Q: What does PBEsol + Boltzmann transport give for fcc Cu(100) with one surface Cu vacancy per cell (102 Å² surface supercell) (remark: the same calculation in r2SCAN missed its lab check)?
A: The surface diffuseness 1 − p (0 = fully specular) is 0.165, the resistivity increase due to surface scattering times film thickness, per surface, for thick films is 1.89 μΩ cm nm, the defect cross-section for diffuse scattering is 16.3 Å² and the resistivity-thickness product increment from surface defects, per unit areal density (1 nm⁻²), referenced to the clean surface is 1.86 μΩ cm nm.

Q: What does LAK + Boltzmann transport give for Si-terminated MnP-type NiSi(001) with 7.8 O atoms per nm², deposited at random and annealed (103 Å² surface cell, as-cut distance 0.59 Å from the topmost layer to the (Ni) layer beneath, average of 2 structures) (remark: the same calculation in r2SCAN missed its lab check on pure metals; the bare face reconstructs in this cell)?
A: The surface diffuseness 1 − p (0 = fully specular) is 0.605, the resistivity size-effect coefficient per surface, Δρ × t, thick-film limit, average over current directions is 10.86 μΩ cm nm, the excess resistivity × film thickness per surface, thick-film limit, for current flow along [010] is 16.13 μΩ cm nm and the excess resistivity × film thickness per surface, thick-film limit, for current flow along [100] is 5.65 μΩ cm nm.

Task: estimate the PBEsol + Boltzmann transport result for D019 Al3Y(0001) with 16.0 O atoms per nm², deposited at random and annealed (mean of 2 realizations, slab cross-section 137 Å²) (remark: the same calculation in r2SCAN missed its lab check on pure metals).
Answer: surface diffuseness 1 − p (0 = fully specular) 0.664 and resistivity increase due to surface scattering times film thickness, per surface, for thick films 40.45 μΩ cm nm

Task: estimate the LAK + Boltzmann transport result for Si-terminated C40 TaSi2(10-11) with a flat, clean surface (cut with its top layer 0.50 Å above the next (Si/Ta) layer, primitive surface cell) (remark: the same calculation in r2SCAN missed its lab check on pure metals).
Answer: surface diffuseness 1 − p (0 = fully specular) 0.613, resistivity size-effect coefficient per surface, Δρ × t, thick-film limit, average over current directions 24.37 μΩ cm nm, excess resistivity × film thickness per surface, thick-film limit, for current flow along [1-210] 15.18 μΩ cm nm, excess resistivity × film thickness per surface, thick-film limit, for current flow along [10-1-2] 33.45 μΩ cm nm, pre-relaxation diffuseness 1 - p of electron scattering (0 if perfectly specular) 0.601 and surface-scattering contribution to the resistivity–thickness product per surface, thick-film limit, for fully diffuse scattering (p = 0) 39.73 μΩ cm nm